Mo8NbW (P-1); HSE06; density of states within about 0.2 eV of the Fermi level: 0.408 states/eV per atom
CuAl2SeTe3 (P1); r2SCAN; density of states within about 0.2 eV of the Fermi level: 0.695 states/eV per atom; shear modulus (Hill average): 12.32 GPa; Young's modulus (Hill average): 33.11 GPa; Poisson's ratio (Hill average): 0.343; longitudinal speed of sound in a polycrystal: 3.253 km/s; transverse speed of sound in a polycrystal: 1.589 km/s
NiAgCu3 (R3m); HSE03; density of states within about 0.2 eV of the Fermi level: 0.264 states/eV per atom; spin polarisation near the Fermi level: -11.96 %; largest spin moment on one atom: 1.158 μB
D019 Ni3Sn, -1.2% strain applied along the [1-100] axis; r2SCAN+SOC; density of states within about 0.2 eV of the Fermi level: 0.566 states/eV per atom; energy relative to the unstrained cell: 1.316 meV/atom; uniaxial stress, positive in tension: -2.710 GPa
Hf2TaC3 (I4/mmm); PBEsol; density of states within about 0.2 eV of the Fermi level: 0.217 states/eV per atom; shear modulus (Hill average): 218.0 GPa; Young's modulus (Hill average): 519.3 GPa; elastic constant C11: 555.7 GPa; elastic constant C12: 170.8 GPa; elastic constant C13: 108.5 GPa
PdAuIn2 (P-3m1); PBEsol; density of states within about 0.2 eV of the Fermi level: 0.410 states/eV per atom; mean Fermi velocity: 9.445 10⁵ m/s; shear modulus (Hill average): 15.39 GPa; Young's modulus (Hill average): 43.93 GPa; elastic constant C11: 105.0 GPa; elastic constant C12: 100.1 GPa
TaNb5 (Cmmm); HSE06; density of states within about 0.2 eV of the Fermi level: 1.191 states/eV per atom; shear modulus (Hill average): 34.29 GPa; Young's modulus (Hill average): 96.92 GPa; Poisson's ratio (Hill average): 0.413; longitudinal speed of sound in a polycrystal: 4.815 km/s; transverse speed of sound in a polycrystal: 1.854 km/s
CrB-type zirconium monosilicide, +1.2% strain applied along the [010] axis; r2SCAN; density of states within about 0.2 eV of the Fermi level: 0.272 states/eV per atom; mean Fermi velocity: 5.177 10⁵ m/s; energy relative to the unstrained cell: 2.389 meV/atom; uniaxial stress, positive in tension: 3.576 GPa
ZrHf2Se4Te2 (P3m1), constrained to the ZrPt2Se4Te2 lattice; LDA; density of states within about 0.2 eV of the Fermi level: 0.249 states/eV per atom
Ga4AlNAs4 (R3m); r2SCAN; density of states within about 0.2 eV of the Fermi level: 0.052 states/eV per atom
WTiSi3C5 (P3m1); BLYP+SOC; density of states within about 0.2 eV of the Fermi level: 0.326 states/eV per atom
Ni3Cu (I4/mmm); r2SCAN; density of states within about 0.2 eV of the Fermi level: 0.844 states/eV per atom; mean Fermi velocity: 3.011 10⁵ m/s; spin polarisation near the Fermi level: -63.68 %; largest spin moment on one atom: 0.733 μB
vanadium monosulfide (Cm); HSE12s (remark: doubtful: a missing or small moment may come from starting with too little spin, or none); density of states within about 0.2 eV of the Fermi level: 0.207 states/eV per atom; mean Fermi velocity: 2.272 10⁵ m/s
AuSnBi (P3m1); r2SCAN; density of states within about 0.2 eV of the Fermi level: 0.453 states/eV per atom; mean Fermi velocity: 10.88 10⁵ m/s
YLiAu4 (R3m), constrained to the YPdAu4 lattice; WC; density of states within about 0.2 eV of the Fermi level: 0.430 states/eV per atom
Zn4Pt2InAl (P-6m2); HSE06; density of states within about 0.2 eV of the Fermi level: 0.192 states/eV per atom
Au5Cd (P-62m); HSEsol; density of states within about 0.2 eV of the Fermi level: 0.231 states/eV per atom
Ta4NbW (C2/m), +1.6% biaxial strain in the (010) plane, other dimensions held; HSE06; density of states within about 0.2 eV of the Fermi level: 0.925 states/eV per atom; energy relative to the unstrained cell: 13.29 meV/atom; mean in-plane stress, positive in tension: 7.333 GPa
4H hexagonal silver, +2.4% strain applied along the [11-20] axis; TM; density of states within about 0.2 eV of the Fermi level: 0.277 states/eV per atom; mean Fermi velocity: 13.33 10⁵ m/s; energy relative to the unstrained cell: 3.309 meV/atom; uniaxial stress, positive in tension: 2.384 GPa
MoPt2-type WPt2, +3% biaxial strain parallel to (001), zero out-of-plane strain; OFR2; density of states within about 0.2 eV of the Fermi level: 0.592 states/eV per atom; mean Fermi velocity: 5.264 10⁵ m/s; energy relative to the unstrained cell: 57.97 meV/atom; mean in-plane stress, positive in tension: 19.12 GPa
InCu2Sn4 (R-3m), (11-20) in-plane biaxial strain of +2%; HSE12; density of states within about 0.2 eV of the Fermi level: 0.319 states/eV per atom; energy relative to the unstrained cell: 2.914 meV/atom; mean in-plane stress, positive in tension: 0.955 GPa
V2NiSi2 (Immm); HSE06; density of states within about 0.2 eV of the Fermi level: 0.266 states/eV per atom
VTi2SiC4 (P3m1), -1.5% strain along the [11-20] axis, no transverse cell relaxation; vdW-DF-cx; density of states within about 0.2 eV of the Fermi level: 0.344 states/eV per atom
BaAgZn2 (Fm-3m); HSE06; density of states within about 0.2 eV of the Fermi level: 0.792 states/eV per atom; mean Fermi velocity: 4.661 10⁵ m/s